Simulation summary

We ran the study of a defect (r²SCAN, against HSE06's band edges) on a H interstitial in Li<sub>2</sub>MgZnAs<sub>2</sub> (I-42d) and found that its defect's formation energy in mid-gap, under the growth that favours it is 1.95 eV.
We ran the study of a defect (r²SCAN+rVV10, against HSE06's band edges) on interstitial H in CaPbMgTe3 (P3m1) and found that its defect's formation energy in mid-gap, under the growth that favours it is 1.73 eV.
We ran the study of a defect (r²SCAN, against HSE06's band edges, with one trapped carrier's self-interaction removed) on a H interstitial in Hf<sub>2</sub>WO<sub>6</sub>F<sub>2</sub> (Cmm2) and found that its defect's formation energy in mid-gap, under the growth that favours it is -0.18 eV.
When a Li dopant on a Hg site in mercury diiodide (HgI<sub>2</sub>) (Ibam) is calculated with the study of a defect (r²SCAN+rVV10, against HSE06's band edges, with one trapped carrier's self-interaction removed), the defect's formation energy in mid-gap, under the growth that favours it is 0.62 eV.
When a P dopant on a S site in Be<sub>4</sub>SeS<sub>3</sub> (Pmn2<sub>1</sub>) is calculated with the study of a defect (r²SCAN, against HSE06's band edges, with one trapped carrier's self-interaction removed), the defect's formation energy in mid-gap, under the growth that favours it is 0.46 eV.
When interstitial H in BaSr2BiI3 (P4/mmm) is calculated with the study of a defect (r²SCAN, against HSE06's band edges), the defect's formation energy in mid-gap, under the growth that favours it is 1.13 eV.
We ran the study of a defect (r²SCAN, against HSE06's band edges) on a Zn dopant on an As site in TaAsO<sub>4</sub> (I-4) and found that its defect's formation energy in mid-gap, under the growth that favours it is 1.97 eV.
We ran the study of a defect (r²SCAN+rVV10, against HSE06's band edges) on a H interstitial in CdZn<sub>2</sub>BeTe<sub>4</sub> (I-4) and found that its defect's formation energy in mid-gap, under the growth that favours it is 1.70 eV.
We ran the study of a defect (r²SCAN+rVV10, against HSE06's band edges) on a N dopant on a C site in Sr<sub>2</sub>C<sub>3</sub> (C2/m) and found that its defect's formation energy in mid-gap, under the growth that favours it is -0.07 eV.
We ran the study of a defect (r²SCAN+rVV10, against HSE06's band edges) on a H interstitial in Ga<sub>2</sub>SbAsSe<sub>2</sub> (P3m1) and found that its defect's formation energy in mid-gap, under the growth that favours it is 1.24 eV.
When a P dopant on a S site in Zn<sub>2</sub>BeS<sub>3</sub> (Cc) is calculated with the study of a defect (r²SCAN+rVV10, against HSE06's band edges, with one trapped carrier's self-interaction removed), the defect's formation energy in mid-gap, under the growth that favours it is 0.39 eV.
When a H interstitial in CdZnTe<sub>2</sub> (Pna2<sub>1</sub>) is calculated with the study of a defect (r²SCAN, against HSE06's band edges), the defect's formation energy in mid-gap, under the growth that favours it is 2.04 eV.